formula & space group & system & functional & result & observed \\
\hline
ordered Zr$_{0.5}$Ti$_{0.5}$N & P4/mmm, No. 123 & +1% uniaxial deformation along [001], cell otherwise fixed & DFT-PBE & avg. NN distance r$_{NN}$ 2.225 Å; minimum distance from Ti to its nearest neighbors 2.225 Å; longest Ti–X distance (X = first-shell neighbor) 2.237 Å & - \\
ordered In$_{0.5}$Ga$_{0.5}$S & - & nanosheet & DFT-PBEsol & avg. NN distance r$_{NN}$ 2.427 Å; distance between the outermost atomic planes 4.919 Å; cell length a 3.694 Å; ⟨d⟩ from the S site to its 3 NNs 2.427 Å & - \\
ordered In$_{0.5}$Ga$_{0.25}$Al$_{0.25}$Sb & P3m1, No. 156 & +2.4% (0001) biaxial strain, out-of-plane dimension fixed & DFT-PBEsol & avg. NN distance r$_{NN}$ 2.752 Å; minimum distance from Ga to its nearest neighbors 2.687 Å; longest Ga–X distance (X = first-shell neighbor) 2.757 Å & - \\
CrMnB8 & C2/m & +2.4% uniaxial strain along [100], other dimensions held & DFT-PBE & avg. NN distance r$_{NN}$ 1.811 Å; minimum distance from B to its nearest neighbors 1.739 Å; longest B–X distance (X = first-shell neighbor) 2.235 Å & - \\
GeBiAsTe4 & I-4m2 & on the lattice of GeBiSbTe4 & DFT-PBEsol & avg. NN distance r$_{NN}$ 2.990 Å; ⟨d⟩ from the As site to its 6 NNs 3.002 Å & - \\
ordered In$_{0.75}$Ga$_{0.25}$Te & - & nanosheet, strained +3% along both in-plane axes & DFT-PBE & avg. NN distance r$_{NN}$ 2.782 Å; distance between the outermost atomic planes 5.424 Å; minimum distance from In to its nearest neighbors 2.668 Å; longest In–X distance (X = first-shell neighbor) 2.935 Å & - \\
ordered Ba$_{0.5}$Ca$_{0.5}$NbO$_3$ & P4/mmm, No. 123 & +1.5% (110) biaxial strain, out-of-plane dimension fixed & DFT-PBEsol & avg. NN distance r$_{NN}$ 2.186 Å; minimum distance from Ca to its nearest neighbors 2.819 Å; longest Ca–X distance (X = first-shell neighbor) 2.894 Å & - \\
SnF$_2$ & P4$_2$/mnm, No. 136 & - & DFT-PBEsol & avg. NN distance r$_{NN}$ 2.366 Å; cell length a 5.462 Å; lattice constant c 3.801 Å; shortest distance between tin and a neighbouring atom 2.366 Å & - \\
cubic PbZrO$_3$ & - & - & DFT-PBE & avg. NN distance r$_{NN}$ 2.266 Å; cell length a 4.185 Å; ⟨d⟩ from the Zr site to its 6 NNs 2.093 Å & a = 4.16 Å (cubic perovskite, paraelectric, 523 K) \\
Hf3NbN4 & R-3m & -3% biaxial strain in the (0001) plane, other dimensions held & DFT-PBE & avg. NN distance r$_{NN}$ 2.201 Å; minimum distance from N to its nearest neighbors 2.185 Å; longest N–X distance (X = first-shell neighbor) 2.225 Å & - \\
Co$_2$CuPtAl$_4$ & P1, No. 1 & +1.6% uniaxial deformation along [001], cell otherwise fixed & DFT (r2SCAN) & avg. NN distance r$_{NN}$ 2.419 Å; minimum distance from Pt to its nearest neighbors 2.486 Å; longest Pt–X distance (X = first-shell neighbor) 3.036 Å & - \\
ordered Mg$_{0.75}$Zn$_{0.25}$O & Pmmm, No. 47 & strained +3.38% in shear between [001] and [100] & DFT-PBE & avg. NN distance r$_{NN}$ 2.096 Å; minimum distance from Zn to its nearest neighbors 2.117 Å; longest Zn–X distance (X = first-shell neighbor) 2.216 Å & - \\